Computed values

[LDA] Al, (001) film, about 12 Å thick, with Ni for the outermost Al: density of states within about 0.2 eV of the Fermi level = 0.567 states/eV per atom
[r2SCAN] Ir2Co2NiAl5 [P2/m], (110) surface, 7.9 Å film: density of states within about 0.2 eV of the Fermi level = 0.575 states/eV per atom
[HSE06] Cu₄Al, (110) thin film, thickness ≈ 12 Å, indexed as {210} in the underlying cubic cell, Ni substituted for the outermost Cu: density of states within about 0.2 eV of the Fermi level = 0.302 states/eV per atom
[PBEsol] Y₂RuCo, (110) thin film, around 7 angstroms thick, outermost cobalt swapped out for copper: density of states within about 0.2 eV of the Fermi level = 0.785 states/eV per atom
[r2SCAN] Ag2In2Sn [P4/mbm], (100) surface, 16.4 Å film (remark: doubtful): density of states within about 0.2 eV of the Fermi level = 0.335 states/eV per atom
[r2SCAN+SOC] CaScCu₂Ge₂ (112̄0) [P3̄m1], 4.2 Å slab: density of states within about 0.2 eV of the Fermi level = 0.581 states/eV per atom
[OFR2] SrRhPdP₂ (100) [I4̄m2], 8.3 Å slab: density of states within about 0.2 eV of the Fermi level = 0.488 states/eV per atom
[HSE06] Ti5Sb3, (101) film, about 7 Å thick: density of states within about 0.2 eV of the Fermi level = 0.508 states/eV per atom
[PBEsol] Ta2WMo6, (100) film, about 12 Å thick (on the ordered crystal's own axes), with Nb for the outermost Mo: density of states within about 0.2 eV of the Fermi level = 0.619 states/eV per atom
[PBEsol] PrMnGe (100) [P4/nmm], 8.0 Å slab: density of states within about 0.2 eV of the Fermi level = 2.587 states/eV per atom, spin polarisation near the Fermi level = 64.65 %, largest spin moment on one atom = 2.168 μB
[rVV10] YCuMnTe₃ [Cmcm], two-dimensional structure, 2L: density of states within about 0.2 eV of the Fermi level = 0.239 states/eV per atom, spin polarisation near the Fermi level = 11.16 %, largest spin moment on one atom = 4.092 μB
[vdW-DF-C09] Fe₂Ir₅Ni₂, (001) thin film, ca. 11 Å thick, in the ordered crystal's own setting, outermost Fe sites occupied by Cu: density of states within about 0.2 eV of the Fermi level = 1.218 states/eV per atom, spin polarisation near the Fermi level = 1.20 %, largest spin moment on one atom = 2.375 μB
[r2SCAN] LiO₃ (lithium ozonide) [Imm2], (010) slab, 12.4 Å slab: density of states within about 0.2 eV of the Fermi level = 0.192 states/eV per atom
[r2SCAN] Y₅PtZn₄ (101) [P4/mmm], 3.5 Å slab: density of states within about 0.2 eV of the Fermi level = 1.327 states/eV per atom
[r2SCAN+rVV10] CaAuAgIn (110) [F4̄3m], 9.8 Å slab (remark: doubtful): density of states within about 0.2 eV of the Fermi level = 0.492 states/eV per atom
[PBEsol] Sc₂Ag₂C, (112̄0) thin film, ca. 10 Å thick, in the ordered crystal's own setting: density of states within about 0.2 eV of the Fermi level = 0.521 states/eV per atom
[PBEsol] Y₅CuGa₄ (101) [P4/mmm], 13.7 Å slab: density of states within about 0.2 eV of the Fermi level = 0.670 states/eV per atom
[PBEsol] Ge₅Si₃C₂ (010) [Imm2], 7.3 Å slab: density of states within about 0.2 eV of the Fermi level = 0.230 states/eV per atom
[HSE06] Zr₃Te, (110) thin film, around 10 angstroms thick, outermost tellurium swapped out for sulfur: density of states within about 0.2 eV of the Fermi level = 0.761 states/eV per atom
[PBEsol] RhPt₈Al₂ (001) [C2/m], 17.7 Å slab: density of states within about 0.2 eV of the Fermi level = 0.888 states/eV per atom
[v2-sregTM] Sn₂Te₂Se [R3̄m]: density of states within about 0.2 eV of the Fermi level = 0.452 states/eV per atom
[r2SCAN] V2WRh [P4/mmm], (110) surface, 8.6 Å film: density of states within about 0.2 eV of the Fermi level = 0.933 states/eV per atom
[HSE06] La₅AgIn₄ [P4/mmm]: density of states within about 0.2 eV of the Fermi level = 0.575 states/eV per atom
[r2SCAN] Ba3Pd2Ga2 [Immm], (100) surface, 8.7 Å film: density of states within about 0.2 eV of the Fermi level = 0.730 states/eV per atom
[rev-vdW-DF2] BaGa₃Al (100) [I4mm], 13.6 Å slab (remark: doubtful): density of states within about 0.2 eV of the Fermi level = 0.463 states/eV per atom
[r2SCAN] Sc3SiN [P4/mbm], (100) surface, 6.0 Å film: density of states within about 0.2 eV of the Fermi level = 1.010 states/eV per atom
[LDA] CsVS₂ (100) [C2/c], 10.2 Å slab: density of states within about 0.2 eV of the Fermi level = 0.562 states/eV per atom, largest spin moment on one atom = 0.564 μB
[LDA] La2PtAl [R3m], (11-20) surface, 13.6 Å film: density of states within about 0.2 eV of the Fermi level = 0.976 states/eV per atom
[rev-vdW-DF2] ScS (scandium monosulphide) [P6₃/mmc], (101̄0) slab, 9.2 Å slab: density of states within about 0.2 eV of the Fermi level = 0.657 states/eV per atom
[HSE06] Au₄Al (001) [P2₁3], 13.8 Å slab: density of states within about 0.2 eV of the Fermi level = 0.272 states/eV per atom
[MS-B86bl] Au₃CuIn [Pmmn]: density of states within about 0.2 eV of the Fermi level = 0.369 states/eV per atom
[r2SCAN] BaPt2In [P63/mmc], (10-10) surface, 4.0 Å film (remark: doubtful): density of states within about 0.2 eV of the Fermi level = 0.757 states/eV per atom